First-principles data

B1 MgO, (H_{i}–H_{i}) defect complex, charge -1, spin 1/2, about D2h symmetry, nucleus: Mg with 1 H at 2.04 Å and 6 O at 2.04 to 2.19 Å, 2.04 Å from the atom with the most spin, mean of 4 alike
functional: r²SCAN on HSE06 geometries
remark: this charge is never the stable one
²⁵Mg nuclear quadrupole coupling constant: -4.38 MHz
net spin within the atom's Voronoi cell: 0.011 electrons

atomic oxygen on bare m-ZrO2(001), coverage 0.93 per nm²
functional: r²SCAN+rVV10
remark: the surface is metastable, as it has a lower form
minimum O-Zr distance between adsorbate O and surface Zr: 2.10 Å
shortest bond from adsorbate O to surface O: 1.48 Å